Calculated properties

With DFT-PBEsol, we obtain for the band of the twist of CH2 bonded to C and Zn (mixed with the rock of CH3 bonded to C; one mode per cell) at the reacting site after the step Hf-O-H* + ZnEt2 → Hf-O-ZnEt* + C2H6 (earlier: HfCl4 binds at O-H and loses Cl as HCl, then H2O replaces the grafted group's Cl with OH, releasing HCl (three times)) on SiO2(101) (α-cristobalite, 4.9 single silanols/nm²) (lateral cell size 1.6 nm²) (remark: not checked against measurements; another conformer than in r2SCAN+rVV10; the product may have lower forms; rough, from few k-points) an IR intensity per cell summed over both in-plane directions of 2.3 km/mol.
With DFT-PBEsol, we obtain for the band of the O-H stretch of weakly hydrogen-bonded OH bonded to In and Zn (one mode per cell) at the reacting site after the step O-H* + O-SiH2(NHtBu)* → (O)2SiH2* + tBuNH2 (earlier: SiH2(NHtBu)2 binds at O-H and loses NHtBu as tBuNH2) on a-InGaZnO4 terminated by OH at an areal density of 6.9 nm⁻² (lateral cell size 1.2 nm²) (remark: not checked against measurements; one small patch, and a learned potential made the glass; the product may have lower forms) an IR intensity per cell with the field normal to the surface of 6.6 km/mol.
With rev-vdW-DF2, we obtain for the band of the symmetric Ru-C stretch of CH3 bonded to three Ru (one mode per cell) at the reacting site before the step Me* + H* → CH4 (earlier: CH4 dissociates at a bond to H) on bare Ru(0001) surface (lateral cell size 1.0 nm²) (remark: not checked against measurements) an IR intensity per cell with the field normal to the surface of 0.4 km/mol.
With DFT-PBEsol, we obtain for the band of the antisymmetric Si-N stretch of NH bonded to two Si (2 modes per cell) at the reacting site before the step N-H* + HfBr4 → N-HfBr3* + HBr on β-Si3N4(0001) functionalized with NH2 at 6.0/nm² and NH at 6.0/nm² (lateral cell size 1.5 nm²) (remark: not checked against measurements; less sure, as it couples to atoms that were held; rough, from few k-points) an IR intensity per cell summed over both in-plane directions of 810 km/mol.
With r2SCAN+rVV10, we obtain for the band of the Si-N stretch of NH2 bonded to Si (4 modes per cell) at the reacting site before the step N-H* + HfCl4 → N-HfCl3* + HCl on Si(100)-(2×1), with one NH2 and one H on each dimer, and every NH2 on the same side of the row (1.2 nm² cell) (remark: not checked against measurements) an IR intensity per cell with the field normal to the surface of 46 km/mol.
Calculations on the band of the bend of CH bonded to two C and Hf (mixed with the C-C stretch of CH bonded to two C; C-C stretch of CH3 bonded to C; the 3rd highest in wavenumber of 8 such; one mode per cell) at the reacting site after the step O-H* + Hf(MeCp)2Me(OMe) → O-Hf(MeCp)2(OMe)* + CH4 on hydroxylated α-Al2O3(0001) slab bearing 15.3 bridging OH per square nanometer of surface (lateral cell size 1.4 nm²) with DFT-PBEsol (remark: not checked against measurements; the product may have lower forms) yield an IR intensity per cell with the field normal to the surface of 0.8 km/mol.
Calculations on the band of the rock of CH3 bonded to N (mixed with the rock of CH3 bonded to C; the higher in wavenumber of 2 such; 3 modes per cell) at the reacting site after the step N-H* + Hf(NEtMe)4 → N-Hf(NEtMe)3* + HNEtMe on NH2/H-terminated AlN(10-10) (one NH2 on each surface Al, one H on each surface N) (lateral cell size 0.9 nm²) with DFT-PBEsol (remark: not checked against measurements; the product may have lower forms; rough, from few k-points) yield an IR intensity per cell summed over both in-plane directions of 240 km/mol.
Calculations on the band of the symmetric C-H stretch of CH3 bonded to N (one mode per cell) at the reacting site after the step SiMe3(NMe2) → SiMe3* + NMe2* on bare Mo(110) surface (lateral cell size 1.1 nm²) with rev-vdW-DF2 (remark: not checked against measurements; the product may have lower forms) yield an IR intensity per cell with the field normal to the surface of 1.1 km/mol.